DFT results

Pt2Si [I4/mmm], (211) surface, outer planes as cut: Pt/Si/Pt/Pt at depths of 0.0/0.4/0.8/1.7 Å, axes: 4.0 × 4.0 × 6.0 Å by rev-vdW-DF2 (remark: not checked against measurements) => surface energy 2.01 J/m²
the aqueous cleavage of the Sn-N bond of Sn(OH)3-NHSn(OH)3 (a cluster model of the oxidised surface of a nitride of Sn) by HF, 3 further explicit waters, etchant at 1 mol/L, a path on which the metal first binds the new group by ωB97M-V/SMD//B3LYP-D4 (remark: this method missed its lab check; includes the metal's uptake of water; the metal may hold too few waters; forms with a further bridge, which can be much lower, were left out) => electronic energy of the reactant complex relative to the separated reactants -169.0 kJ/mol, electronic energy of the first transition state relative to the separated reactants (Sn-F forms, Sn-O breaks and H transfer) -161.2 kJ/mol, electronic energy of the intermediate relative to the separated reactants (with the bond whole and a new group other than water on the metal) -208.5 kJ/mol, electronic energy of the second transition state relative to the separated reactants (Sn-N breaks) -148.6 kJ/mol, electronic energy of the product complex relative to the separated reactants -201.5 kJ/mol
amorphous In-Ga-O with In:Ga = 1:2, O atom (bonded to 3 In and 1 Ga; 3.35 Å from the defect) at an O vacancy (charge 0; the missing O was bonded to 2 In and 2 Ga; nearest metals Ga at 1.5 Å, In at 1.9 Å, In at 2.3 Å, Ga at 2.5 Å and Ga at 3.4 Å) by LAK on r2SCAN geometries (remark: such values missed their lab check; a learned potential made the glass) => quadrupole coupling C_Q of ¹⁷O -2.32 MHz
uncovered (0001) face of ruthenium, surface Ru atom (bonded to 9 Ru, and to N and C of the adsorbate; 0.1 Å above the adsorbate-free surface's top heavy atom; one of 2 alike) beside intact adsorbed 1,2,4-triazole, surface concentration Γ = 0.99 nm⁻² by r2SCAN+rVV10 => shortest bond length Ru-Ru 2.60 Å, longest bond length Ru-Ru 2.80 Å, bond length Ru-N (to the adsorbate) 2.18 Å, bond length Ru-C (to the adsorbate) 2.52 Å
Σ55 (756)[11-2] symmetric tilt grain boundary in fcc Cu by RPBE (remark: not checked against measurements) => work of separation 1.86 J/m²
Si3Ge (space group P-4m2) in which In replaces 1.04% of the Si atoms (3.8×10²⁰ cm⁻³), ordered alloy, periodic array of neutral dopants, site beside 2 Si and 2 Ge, at the undoped r2SCAN lattice, site symmetry mm2, no spin-orbit coupling by LAK on r2SCAN geometries (remark: not checked against measurements; another form is close in energy, and other methods may prefer it) => Fermi level below the valence band edge (undoped host with as many holes in rigid bands) 0.182 eV, density of states at the Fermi level (undoped host with as many holes in rigid bands) 3.4e+21 per eV per cm³
gaseous IrBr2, name: iridium dibromide by CCSD(T)//ωB97X-D3(BJ) (remark: not checked against measurements) => vertical ionization energy 9.65 eV, vertical electron affinity 3.07 eV, adiabatic electron affinity 3.17 eV, anion vertical detachment energy 3.27 eV
PtTe [R-3m], r2SCAN structure by HSE (remark: without dispersion, so weakly bound layers or chains may lie too far apart) => ballistic conductance per area (across the (0001) plane) 0.477 ×10¹⁵ S/m², ballistic conductance per area (across the (10-10) plane) 0.671 ×10¹⁵ S/m², ballistic conductance per area (across the (11-20) plane) 0.671 ×10¹⁵ S/m², ballistic conductance per area (across the (10-11) plane) 0.669 ×10¹⁵ S/m²
hydroxylated α-Al2O3(0001) (15.3 bridging OH/nm²), band of the bend of OH bonded to two Al (the 4th highest in wavenumber of 4 such; one mode per cell) at the reacting site before the step O-H* + SiMe3Cl → O-SiMe3* + HCl, cell area 1.4 nm² by HSE06-D3(BJ) (remark: not checked against measurements; less sure, as it couples to atoms that were held) => infrared intensity (per cell, field normal to the surface) 4.3 km/mol
third transition state in the aqueous cleavage of the Si-Si bond of SiH(SiH3)2-SiH3 (a cluster model of silicon) by NH2O⁻, 3 further explicit waters, etchant at 1 mol/L, associative path; at this point: Si-O forms and H transfer by ωB97M-V/SMD//B3LYP-D4 => intrinsic atomic orbital charge on the central Si 0.65 e, intrinsic atomic orbital charge on the leaving Si -0.03 e, Si-O Wiberg bond order (forming bond) 0.22
wurtzite Al0.75Sc0.25N(0001) film sandwiched between two Mo(110) electrodes under short-circuit boundary conditions, single-domain ordered alloy film of 8 cation planes, less abundant cation in zigzag chains, atomically sharp contacts to bcc molybdenum strained to the film by LDA on r2SCAN+rVV10 geometries (remark: the same calculation in r2SCAN+rVV10 missed its lab check; the electrode is strained by up to 6.3%; includes any change in the interface's bonding) => change in the electron barrier on polarization switching (pointing away from the electrode minus toward it) -0.72 eV
amorphous Ga-Zn-O with Ga:Zn = 1:5, H atom (neighbours Zn at 1.81 Å (which has 3 O), Zn at 1.83 Å (2 O), Zn at 1.84 Å (3 O); nearest O at 2.83 and 2.91 Å) at an O vacancy holding one H (charge -1; as H on metal; the missing O was bonded to 4 Zn; nearest metals Zn at 1.8 Å, Zn at 1.8 Å, Zn at 2.2 Å, Zn at 2.7 Å and Zn at 3.3 Å) by HSE06 on r2SCAN geometries (remark: such values missed their lab check, which had only other elements; a learned potential made the glass; metals trap two of the electrons, and in HSE06 such forms are almost never as stable as charge +1) => quadrupole coupling C_Q of ²H -0.041 MHz, field-gradient asymmetry η 0.13
rutile TiO2 supercell (8 formula units) with 1 Sn substituting for Ti, (110) film biaxially strained by 0%, C2/m structure, indexed on the parent rutile cell with a ≤ b, single domain, clamped at constant strain, 0 K by GGA-PBEsol (remark: the same calculation in r2SCAN+rVV10 missed its lab check; undoped rutile TiO2 comes out much too soft) => lowest principal static permittivity 174, middle principal static permittivity 270, highest principal static permittivity 414
the first intermediate in the aqueous cleavage of the Si-O bond of Si(OH)3-OSiF3 (a cluster model of SiO2) by water (helped by H3PO4), 3 further explicit waters, etchant at 1 mol/L, associative path; at this point: adduct by ωB97M-V/SMD//B3LYP-D4 => Si-O Wiberg bond order (bond to the leaving group) 0.55, intrinsic atomic orbital charge on the central Si 1.90 e, intrinsic atomic orbital charge on the leaving O -1.03 e
Pca2₁ HfO2 with 6.25% Mg on cation sites, compensated by vacancies on 3.12% of O sites, fully relaxed Hf30Mg2O62 supercell, one special quasi-random structure by r2SCAN+rVV10 => effective coordination number of Mg 5.2, mean bond length of Mg 2.077 Å, effective coordination number of Hf 6.6, mean bond length of Hf 2.125 Å, effective coordination number of O 3.4, mean bond length of O 2.122 Å
amorphous InGaZnO4, O atom (bonded to 2 In and 1 Zn; 3.74 Å from the defect) at an O vacancy (charge 0; the missing O was bonded to 1 In, 2 Ga and 1 Zn; nearest metals Ga at 1.5 Å, Ga at 1.7 Å, Zn at 2.2 Å, In at 2.4 Å and Ga at 3.5 Å) by r²SCAN (remark: such values missed their lab check; a learned potential made the glass) => quadrupole coupling C_Q of ¹⁷O 4.67 MHz, field-gradient asymmetry η 0.70